[r²SCAN ΔSCF on r²SCAN+rVV10 geometries] clean RuAl(110) slab, Cl atom (bonded to Ru of the surface) of intact adsorbed SOCl2, 1.00 nm⁻² coverage (remark: its lab check passed, but had no case like this; partly dissociated, with a bond stretched by over 18%; at best metastable, as a reacted form is lower): core-level Cl 2p3/2 binding energy (from the Fermi level, calibrated to one measured line) = 197.77 eV
[r²SCAN+rVV10] clean Mo(110), Mo(CO)6 adsorbed on a full inhibitor layer of trimethylamine (bound by NMe3 → C3H8N* + ½ H2; 3.3 per nm²), lateral cell area: 1.54 nm² (remark: not checked against measurements; it binds more strongly between the inhibitors): molecular adsorption energy (negative if bound) = -0.51 eV
[harmonic transition-state theory on optB88-vdW//rev-vdW-DF2] the reaction CH2CH* → CH2C* + H* on Al/Sc-terminated Al3Sc(111) (remark: the same calculation in rev-vdW-DF2 missed its lab check on barriers): log10 of the forward rate constant in s⁻¹ (200 °C) = 3.8, log10 of the forward rate constant in s⁻¹ (300 °C) = 5.6, log10 of the forward rate constant in s⁻¹ (400 °C) = 6.8, log10 of the backward rate constant in s⁻¹ (300 °C, per site at unit coverages) = 3.1
[r²SCAN ΔSCF on r²SCAN+rVV10 geometries] clean W(110), surface W atom (bonded to 2 H and 10 W; level with the adsorbate-free surface's top heavy atom) beside reacted PH3 (split into HP (on W) and 2 × H (on W)), 0.88 nm⁻² coverage (remark: its lab check passed, but had no case like this; other products may be lower): core-level W 4f7/2 binding energy (from the Fermi level, calibrated to one measured line) = 31.29 eV, core-level W 4f7/2 binding-energy shift (relative to the substrate's own line) = -0.10 eV, initial-state part of the W 4f7/2 shift (relative to the substrate's own line) = 0.03 eV, final-state (screening) part of the W 4f7/2 shift (relative to the substrate's own line) = -0.13 eV
[PBE0-D3(BJ)] gaseous AsH2(tBu): dipole moment = 1.11 D, HOMO energy = -7.02 eV, computed HOMO-LUMO gap = 6.68 eV, zero-point energy = 359.8 kJ/mol, standard entropy at 298 K = 355 J/(mol K), harmonic wavenumber of the strongest infrared band = 2185 cm-1
[RPBE] individual S atom on the (111) surface of Ni: distance to the nearest Ni atom (at its lowest site) = 2.15 Å, height above the clean surface's outermost atom (at its lowest site) = 1.62 Å, Bader charge (at its lowest site) = -0.49 e, magnitude of its Hirshfeld spin moment (at its lowest site) = 0.09 μB, energy in the hcp hollow less that in the fcc hollow = 0.050 eV
[r²SCAN] Ru interstitial in a-HfAl2O5, for q = +2, averaged over cells with only the lowest-energy site of each counted (remark: a learned potential made the glass): Bader charge of Ru = 1.06 e, net spin moment = 0 μB
[collision-limit rate theory on ωB97M-V//ωB97X-D3(BJ)] gas-phase ligand-exchange reaction HfF4 + Zn(C2H5)2 → Hf(C2H5)F3 + Zn(C2H5)F (remark: not checked against measurements; no saddle was found, and the real rate may be far lower): log10 of an upper bound on the rate constant in cm³ molecule⁻¹ s⁻¹ (100 °C, high-pressure limit) = -22.4, log10 of an upper bound on the rate constant in cm³ molecule⁻¹ s⁻¹ (200 °C, high-pressure limit) = -19.5, log10 of an upper bound on the rate constant in cm³ molecule⁻¹ s⁻¹ (300 °C, high-pressure limit) = -17.5, log10 of an upper bound on the rate constant in cm³ molecule⁻¹ s⁻¹ (400 °C, high-pressure limit) = -16.2
[RPBE//rev-vdW-DF2] CHCHCHCO adsorbed on Rh(211) (remark: the same calculation in rev-vdW-DF2 missed its lab check): formation energy (against CH4(g), H2O(g) and H2(g)) = 5.62 eV
[optB88-vdW//rev-vdW-DF2] atomic O adsorbed on Ru(0001) precovered with 2.9 tmm per nm², 1.02 nm² cell, tmm: trimethylenemethane (remark: the same calculation in rev-vdW-DF2 missed its lab check on clean surfaces): formation energy (against H2O(g) and H2(g)) = -0.50 eV, change in adsorption energy from the clean surface (positive if weaker) = 0.18 eV
[ωB97M-V//ωB97X-D3(BJ)] gaseous Cu(NMe2)2, name: bis(dimethylamido)copper (remark: not checked against measurements): anion vertical detachment energy = 2.21 eV
[HSE06 on r²SCAN+rVV10 geometries] tetragonal (P42/nmc) ZrO2 with Ce on 6.25% of the cation sites, clamped to the polar phase's (111) plane at -2% biaxial strain, in its own lowest orientation, one quasi-random Zr30Ce2O64 cell (remark: not checked against measurements): highest filled level relative to the polar Pca21 film's (aligned at the anions) = -0.17 eV, lowest empty level relative to the polar Pca21 film's (aligned at the anions) = 0.04 eV
[r²SCAN ΔSCF] amorphous In2O3 (a-In2O3), In atom (with a share of the trapped electrons; neighbours O at 2.05, 2.10, 2.24 and 2.38 Å; nearest metal In at 2.89 Å; 2.71 Å from the defect) at interstitial H (charge -1; as a hydroxyl; nearest metals In at 2.7 Å, In at 2.7 Å, In at 2.8 Å, In at 3.0 Å and In at 3.1 Å) (remark: not checked against measurements; a learned potential made the glass; it may ionize in a larger cell; metals trap two of the electrons, and in HSE06 such forms are almost never as stable as charge +1; without the cell's charged background, about 0.2 eV higher per unit of positive charge): core-level In 3d binding-energy shift (relative to its element's mean in the defect-free film) = -0.30 eV
[r²SCAN] amorphous InGaZnO4 (a-InGaZnO4), O atom (bonded to 3 Ga and 1 Zn; 2.75 Å from the defect) at an O vacancy (charge +2; the missing O was bonded to 1 In, 2 Ga and 1 Zn; nearest metals Ga at 2.3 Å, In at 2.4 Å, Ga at 2.5 Å, Ga at 2.8 Å and Zn at 2.9 Å) (remark: not checked against measurements; a learned potential made the glass; without the cell's charged background, about 0.2 eV higher per unit of positive charge; with the core hole its sign may differ): initial-state O 1s binding-energy shift (relative to its element's mean in the defect-free film) = 0.52 eV, initial-state O 1s binding-energy shift (relative to the same atom without the defect) = 0.35 eV
[r²SCAN+rVV10] one W atom on free-standing single-layer h-BN with a one-ring hole of six atoms, mono-H-terminated at its 6 rim atoms, at its adsorption site: Bader charge of W = 0.16 e, Hirshfeld moment of W = 5.39 μB, net spin moment = 6 μB, shortest W-B distance = 2.58 Å
[harmonic transition-state theory on RPBE//rev-vdW-DF2] SiFN(CH3)2* → N(CH3)2* + SiF* on Si-terminated NbSi2(10-12) (remark: the barrier may be too low, as DFT didn't follow the whole path): log10 of the forward rate constant in s⁻¹ (200 °C) = 10.5, log10 of the forward rate constant in s⁻¹ (300 °C) = 11.0, log10 of the forward rate constant in s⁻¹ (400 °C) = 11.4, log10 of the backward rate constant in s⁻¹ (300 °C, per site at unit coverages) = 7.5
[ωB97M-V//ωB97X-D3(BJ)] gaseous SnMe, name: methyltin: Sn 5p share of the orbital emptied by vertical ionization = 95 %, root-mean-square radius of the orbital emptied by vertical ionization = 1.9 Å
[transition-state theory on ωB97M-V//r²SCAN+rVV10] α-cristobalite SiO2(101) with 4.9 single Si-OH groups per nm², reaction O-SiMe3* + WF6 → O-WF5* + SiMe3F (inhibitor's displacement; following O-H* + SiMe3(NMe2) → O-SiMe3* + HNMe2; the grafted Si is bonded to one O of the surface), 1.63 nm² slab cell (remark: not checked against measurements; a higher saddle may lie on the way): log10 of the rate constant of crossing the barrier in s⁻¹ (from the adsorbed state, 300 °C) = -4.8, log10 of the rate constant of crossing the barrier in s⁻¹ (from the adsorbed state, 400 °C) = -2.7
[PBE0-D3(BJ)//ωB97X-D3(BJ)] vapor-phase elimination of atomic H from YH2 to give YH (remark: not checked against measurements): bond dissociation energy at 0 K = 2.71 eV
[ωB97X-D3(BJ)] reactant complex of the gas-phase abstraction Pt(MeCp)(CH3)3 + OH → Pt(MeCp)(CH2)(CH3)2 + H2O, doublet state: entropy at 298 K and 1 bar relative to the separated reactants = -132.4 J/(mol K), total Hirshfeld charge on the first reactant's atoms = 0.03 e, net spin population on the first reactant's atoms = 0.04
[ωB97X-D3(BJ)] gaseous Te(OMe)2⁺, doublet, cation of: dimethoxotellurium: Hirshfeld charge on the Te atom = 0.88 e, Hirshfeld charge on each methoxo ligand = 0.06 e, Hirshfeld spin population on the Te atom = 0.70, lowest Hirshfeld spin population on one methoxo ligand = 0.14, highest Hirshfeld spin population on one methoxo ligand = 0.16
[HSE06 on r²SCAN geometries] amorphous In-Zn oxide (In:Zn = 1:1), O atom (bonded to 3 In and 1 Zn; 2.43 Å from the defect) at an O vacancy holding one H (charge -1; as H on metal; the missing O was bonded to 3 In and 1 Zn; nearest metals In at 1.7 Å, In at 2.3 Å, In at 2.5 Å, In at 2.5 Å and Zn at 3.5 Å) (remark: such values missed their lab check; a learned potential made the glass; it may ionize in a larger cell; metals trap two of the electrons, and in HSE06 such forms are almost never as stable as charge +1): quadrupole coupling C_Q of ¹⁷O = -1.48 MHz
[ωB97X-D3(BJ)] reactant complex of the gas-phase ligand exchange WH2Cp2 + AlCl3 → WH2CpCl + AlCpCl2, spin-zero state: Al-C distance (bond that the reaction forms) = 2.84 Å, Al-C Mayer bond order (bond that the reaction forms) = 0.06
[PBEsol (partly with r²SCAN force constants) + T-matrix and Boltzmann transport] C (space group Fd-3m), Pd on C's site, charge -1, 3 unpaired electrons, no free-carrier scattering, 1e20 defects/cm³ (remark: the same calculation in r2SCAN missed its lab check on dopants that give free carriers; leaves out scattering by the defect's spin or reorientation; from a small supercell, whose images affect the defect strongly): reduction of the lattice thermal conductivity at 300 K = 78 %, added thermal resistivity at 300 K = 1.5 m K/kW